Calculated properties

| formula | space group | case | method | width of the defect's emission band at half its height, at 300 K [eV] | defect's Huang-Rhys factor |
|---|---|---|---|---|---|
| wurtzite OZn | - | substitutional N on the O site (N_O) | the study of a defect (r2SCAN, along one configuration coordinate) | 0.38 | 8.9 |
| rhombohedral GaInO4Zn | R3m | substitutional Mn on the Ga site (Mn_Ga) | the study of a defect (r2SCAN, along one configuration coordinate) | 0.67 | 13.1 |